formula; space group; system; method; remark; result; measured
orthorhombic VSnS4(110); Imma; 4.9 Å thin film; LDA; -; "electronic density of states near the Fermi level (within about 0.2 eV) 0.264 states/eV per atom; maximum local spin moment 0.001 μ_B"; -
HfAgZn; P4/nmm; (001) surface, 10.7 Å film; MS0; -; electronic density of states near the Fermi level (within about 0.2 eV) 1.132 states/eV per atom; -
cubic MnRuNiAl(110); F-43m; 8.2 Å thin film; r²SCAN; -; "electronic density of states near the Fermi level (within about 0.2 eV) 0.629 states/eV per atom; spin polarization around the Fermi energy 26.34 %; maximum local spin moment 3.933 μ_B"; -
tetragonal PdZrAs2(101); P4/nmm; 14.2 Å thin film; r²SCAN; -; electronic density of states near the Fermi level (within about 0.2 eV) 0.484 states/eV per atom; -
IrRh2CoAl4; R-3m; (11-20) surface, 4.2 Å film; PBEsol; -; "electronic density of states near the Fermi level (within about 0.2 eV) 0.835 states/eV per atom; spin polarization around the Fermi energy -23.09 %; maximum local spin moment 0.667 μ_B"; -
trigonal RhPt2Ga2(10-10); P-3m1; 10.7 Å thin film; mTASK; -; electronic density of states near the Fermi level (within about 0.2 eV) 0.245 states/eV per atom; -
tetragonal Cu5Al4(110); I4/mmm; 22.2 Å thin film; HISS; doubtful; electronic density of states near the Fermi level (within about 0.2 eV) 0.228 states/eV per atom; -
tetragonal TiCo2Sn(110); P4/mmm; 6.5 Å thin film; r²SCAN; -; "electronic density of states near the Fermi level (within about 0.2 eV) 0.620 states/eV per atom; spin polarization around the Fermi energy 0.66 %; maximum local spin moment 1.201 μ_B"; -
CaIr2SiGe; P4/nmm; -; r2SCAN-L; -; electronic density of states near the Fermi level (within about 0.2 eV) 0.471 states/eV per atom; -
Ta3V3Rh2; R32; (10-10) surface, 4.0 Å film; PBEsol; -; electronic density of states near the Fermi level (within about 0.2 eV) 1.169 states/eV per atom; -
tetragonal Mo2CoNi; I4/mmm; -; SCAN+rVV10; -; "electronic density of states near the Fermi level (within about 0.2 eV) 0.657 states/eV per atom; average band velocity magnitude at EF 5.272 10⁵ m/s; spin polarization around the Fermi energy 29.66 %; maximum local spin moment 1.389 μ_B"; -
hexagonal Fe3As; P63/mmc; -; optB86b-vdW; -; "electronic density of states near the Fermi level (within about 0.2 eV) 0.992 states/eV per atom; spin polarization around the Fermi energy -21.44 %; maximum local spin moment 1.955 μ_B"; -
Cu3In; I4/mmm; (100) surface, 5.7 Å film; PBEsol; doubtful; electronic density of states near the Fermi level (within about 0.2 eV) 0.368 states/eV per atom; -
trigonal Y3AsS2(11-20); P-3m1; 7.9 Å thin film; HSE06; -; electronic density of states near the Fermi level (within about 0.2 eV) 0.427 states/eV per atom; -
orthorhombic NiSi2P3; Imm2; -; LDA; -; electronic density of states near the Fermi level (within about 0.2 eV) 0.236 states/eV per atom; -
trigonal Ge2Te3; P-31m; freestanding sheet, thickness 1 layer; rVV10; -; electronic density of states near the Fermi level (within about 0.2 eV) 0.566 states/eV per atom; -
VNbO4; Cmm2; (010) surface, 10.0 Å film; HISS; -; "electronic density of states near the Fermi level (within about 0.2 eV) 0.132 states/eV per atom; spin polarization around the Fermi energy 100 %; maximum local spin moment 1.632 μ_B"; -
trigonal Ni2Ga2Al; P-3m1; -; r²SCAN; -; electronic density of states near the Fermi level (within about 0.2 eV) 0.244 states/eV per atom; -
Ag3Cu; P-6m2; (11-20) surface, 4.2 Å film; r²SCAN; -; electronic density of states near the Fermi level (within about 0.2 eV) 0.274 states/eV per atom; -
Sc2GeSe; R-3m; (10-10) surface, 4.4 Å film; r²SCAN; -; electronic density of states near the Fermi level (within about 0.2 eV) 0.472 states/eV per atom; -
triclinic ScPd4Au5(001); P-1; 12.1 Å thin film; N12; -; electronic density of states near the Fermi level (within about 0.2 eV) 0.347 states/eV per atom; -
Ti2Ta; -; (10-11) film, about 9 Å thick, with Hf for the outermost Ti; SOGGA; -; electronic density of states near the Fermi level (within about 0.2 eV) 1.498 states/eV per atom; -
tetragonal germanium phosphide(110); -; 5.0 Å thin film; LDA; doubtful; electronic density of states near the Fermi level (within about 0.2 eV) 0.489 states/eV per atom; -
cubic ScAgZn2(110); F-43m; 9.0 Å thin film; HSE06; -; electronic density of states near the Fermi level (within about 0.2 eV) 0.327 states/eV per atom; -
MoSi2-type Au2Al(101); I4/mmm; 9.3 Å thin film; r²SCAN; -; electronic density of states near the Fermi level (within about 0.2 eV) 0.324 states/eV per atom; -
hexagonal NbIr3; P63/mmc; -; HSEsol; -; electronic density of states near the Fermi level (within about 0.2 eV) 0.279 states/eV per atom; -
orthorhombic Sc3P(010); Pnma; 4.1 Å thin film; PBEsol; -; electronic density of states near the Fermi level (within about 0.2 eV) 1.525 states/eV per atom; -
monoclinic NbMo2Al8(100); C2/m; 9.1 Å thin film; PBEsol; -; electronic density of states near the Fermi level (within about 0.2 eV) 0.555 states/eV per atom; -
cubic HoIn3; Pm-3m; -; PBEsol+SOC; -; "electronic density of states near the Fermi level (within about 0.2 eV) 1.173 states/eV per atom; maximum local spin moment 3.389 μ_B; largest orbital moment magnitude on any atom 3.784 μ_B"; ordered moment 9 μB (for Ho, 4.2 K)
Ta2Nb; -; (10-10) thin film, t_film ≈ 12 Å, surface ∥ parent {211}_cubic; PBEsol; -; electronic density of states near the Fermi level (within about 0.2 eV) 1.458 states/eV per atom; -
hexagonal La2RhAs2(11-20); P63/mmc; 6.4 Å thin film; rev-vdW-DF2; -; electronic density of states near the Fermi level (within about 0.2 eV) 0.860 states/eV per atom; -
tetragonal HfPt2(001); I4/mmm; 13.0 Å thin film; HSE06; -; electronic density of states near the Fermi level (within about 0.2 eV) 0.409 states/eV per atom; -